DFT results

Compound & Symmetry & Case & Theory & Formation energy [eV] \\
\hline
Nb$_6$C$_3$N & R3 & neutral missing C atom (site 2 of 3), 40-atom host supercell, chemical potentials taken from the elemental phases & DFT (r2SCAN) & 1.57 \\
MgPb4Se5 & C2/m & neutral Se vacancy (site 3 of 3), 30-atom cell, from the pure elements & SevenNet-0 (machine-learned potential) & 1.60 \\